Formula & Space group & Method & Calculated E$_{g}$ [eV] \\
\hline
MnLiO$_{2}$ & P2/c & TPSS & 1.46 \\